First-principles data

Calculations on PbMn(SeO4)2 (R32) with r²SCAN+U yield an EFG V<sub>zz</sub> (Pb) of 5.52 ×10²¹ V/m², a lead electric field gradient (EFG) asymmetry parameter of 0.00, an EFG V<sub>zz</sub> (Mn) of -3.31 ×10²¹ V/m², a manganese electric field gradient (EFG) asymmetry parameter of 0.00, a size of the Mn NMR quadrupolar coupling C<sub>Q</sub> of 26.4 MHz and a frequency of the uppermost Mn NQR line of 7.91 MHz.
With r²SCAN+rVV10, we obtain for triclinic C<sub>8</sub>H<sub>14</sub>CdO<sub>12</sub> (P-1, #2) an EFG V<sub>zz</sub> (Cd) of 5.52 ×10²¹ V/m² and a cadmium electric field gradient (EFG) asymmetry parameter of 0.45.
With r²SCAN+rVV10, we obtain for rhombohedral AsSn<sub>2</sub>Te (R-3m, #166) an EFG V<sub>zz</sub> (Sn) of 1.35 ×10²¹ V/m², a tin electric field gradient (EFG) asymmetry parameter of 0.00, an EFG V<sub>zz</sub> (As) of -0.91 ×10²¹ V/m², an arsenic electric field gradient (EFG) asymmetry parameter of 0.00, a size of the As NMR quadrupolar coupling C<sub>Q</sub> of 6.82 MHz and a frequency of the uppermost As NQR line of 3.41 MHz.
Calculations on orthorhombic BaGa<sub>2</sub>Rh (Cmcm, #63) with r2SCAN meta-GGA yield an EFG V<sub>zz</sub> (Ba) of -11.4 ×10²¹ V/m², a barium electric field gradient (EFG) asymmetry parameter of 0.72, a size of the Ba NMR quadrupolar coupling C<sub>Q</sub> of 64.9 MHz, a frequency of the uppermost Ba NQR line of 35.1 MHz, an EFG V<sub>zz</sub> (Rh) of 8.36 ×10²¹ V/m² and a rhodium electric field gradient (EFG) asymmetry parameter of 0.16.
Calculations on monoclinic CeNa<sub>2</sub>Pa<sub>2</sub>Se<sub>6</sub> (C2/m, #12) with r²SCAN+rVV10 yield an EFG V<sub>zz</sub> (Na) of 0.11 ×10²¹ V/m², a sodium electric field gradient (EFG) asymmetry parameter of 0.89, a size of the Na NMR quadrupolar coupling C<sub>Q</sub> of 0.284 MHz and a frequency of the uppermost Na NQR line of 0.160 MHz.
With r²SCAN+U+rVV10, we obtain for orthorhombic Br<sub>3</sub>KMn (Pnma, #62) an EFG V<sub>zz</sub> (K) of -0.70 ×10²¹ V/m², a potassium electric field gradient (EFG) asymmetry parameter of 0.81, a size of the K NMR quadrupolar coupling C<sub>Q</sub> of 1.03 MHz, a frequency of the uppermost K NQR line of 0.566 MHz, an EFG V<sub>zz</sub> (Mn) of -2.11 ×10²¹ V/m² and a manganese electric field gradient (EFG) asymmetry parameter of 0.69.
With r²SCAN+rVV10, we obtain for orthorhombic Ba<sub>2</sub>InS<sub>5</sub>Te (Cmc2<sub>1</sub>, #36) an EFG V<sub>zz</sub> (In) of -3.19 ×10²¹ V/m², an indium electric field gradient (EFG) asymmetry parameter of 0.16, a size of the In NMR quadrupolar coupling C<sub>Q</sub> of 59.6 MHz, a frequency of the uppermost In NQR line of 9.91 MHz, an EFG V<sub>zz</sub> (Te) of -61.2 ×10²¹ V/m² and a tellurium electric field gradient (EFG) asymmetry parameter of 0.25.
Calculations on trigonal potassium indium double tungstate (KInW<sub>2</sub>O<sub>8</sub>) (P-3m1, #164) with r2SCAN meta-GGA yield an EFG V<sub>zz</sub> (K) of -2.38 ×10²¹ V/m², a potassium electric field gradient (EFG) asymmetry parameter of 0.00, a size of the K NMR quadrupolar coupling C<sub>Q</sub> of 3.47 MHz, a frequency of the uppermost K NQR line of 1.73 MHz, an EFG V<sub>zz</sub> (In) of -2.58 ×10²¹ V/m² and an indium electric field gradient (EFG) asymmetry parameter of 0.00.
With r²SCAN+U, we obtain for triclinic Co<sub>3</sub>CuF<sub>12</sub>Tl<sub>2</sub> (P1, #1) an EFG V<sub>zz</sub> (Cu) of -18.7 ×10²¹ V/m², a copper electric field gradient (EFG) asymmetry parameter of 0.18, a size of the Cu NMR quadrupolar coupling C<sub>Q</sub> of 99.7 MHz and a frequency of the uppermost Cu NQR line of 50.1 MHz.
Calculations on C9H14ClNO4 (P-1) with r²SCAN+rVV10 yield an EFG V<sub>zz</sub> (N) of 1.65 ×10²¹ V/m², a nitrogen electric field gradient (EFG) asymmetry parameter of 0.31, a size of the N NMR quadrupolar coupling C<sub>Q</sub> of 0.816 MHz, a frequency of the uppermost N NQR line of 0.676 MHz, an EFG V<sub>zz</sub> (Cl) of 0.29 ×10²¹ V/m² and a chlorine electric field gradient (EFG) asymmetry parameter of 0.69.
With r2SCAN meta-GGA, we obtain for tetragonal Ni<sub>4</sub>Rh<sub>5</sub> (I4/mmm, #139) an EFG V<sub>zz</sub> (Ni) of -0.78 ×10²¹ V/m², a nickel electric field gradient (EFG) asymmetry parameter of 0.87, a size of the Ni NMR quadrupolar coupling C<sub>Q</sub> of 3.05 MHz and a frequency of the uppermost Ni NQR line of 1.71 MHz.
Calculations on tetragonal CuNbRh (I4mm, #107) with r2SCAN meta-GGA yield an EFG V<sub>zz</sub> (Nb) of -0.90 ×10²¹ V/m², a niobium electric field gradient (EFG) asymmetry parameter of 0.00, a size of the Nb NMR quadrupolar coupling C<sub>Q</sub> of 6.96 MHz, a frequency of the uppermost Nb NQR line of 1.16 MHz, an EFG V<sub>zz</sub> (Rh) of -6.40 ×10²¹ V/m² and a rhodium electric field gradient (EFG) asymmetry parameter of 0.00.
Calculations on tetragonal Ge<sub>2</sub>MgSc (P4/mmm, #123) with r2SCAN meta-GGA yield an EFG V<sub>zz</sub> (Sc) of -0.57 ×10²¹ V/m², a scandium electric field gradient (EFG) asymmetry parameter of 0.00, a size of the Sc NMR quadrupolar coupling C<sub>Q</sub> of 3.04 MHz, a frequency of the uppermost Sc NQR line of 0.652 MHz, an EFG V<sub>zz</sub> (Mg) of 0.55 ×10²¹ V/m² and a magnesium electric field gradient (EFG) asymmetry parameter of 0.00.
With r2SCAN meta-GGA, we obtain for orthorhombic Au<sub>3</sub>BiCa<sub>2</sub> (Pmm2, #25) an EFG V<sub>zz</sub> (Bi) of -38.0 ×10²¹ V/m², a bismuth electric field gradient (EFG) asymmetry parameter of 0.84, a size of the Bi NMR quadrupolar coupling C<sub>Q</sub> of 388 MHz and a frequency of the uppermost Bi NQR line of 60.8 MHz.
Calculations on tetragonal MoPt<sub>2</sub>Ti<sub>5</sub> (I4/mmm, #139) with r2SCAN meta-GGA yield an EFG V<sub>zz</sub> (Mo) of 9.86 ×10²¹ V/m², a molybdenum electric field gradient (EFG) asymmetry parameter of 0.05, a size of the Mo NMR quadrupolar coupling C<sub>Q</sub> of 5.24 MHz and a frequency of the uppermost Mo NQR line of 1.57 MHz.
Calculations on monoclinic Bi<sub>3</sub>CuO<sub>6</sub> (P2<sub>1</sub>, #4) with r²SCAN+U yield an EFG V<sub>zz</sub> (Cu) of -7.99 ×10²¹ V/m², a copper electric field gradient (EFG) asymmetry parameter of 0.15, a size of the Cu NMR quadrupolar coupling C<sub>Q</sub> of 42.5 MHz and a frequency of the uppermost Cu NQR line of 21.3 MHz.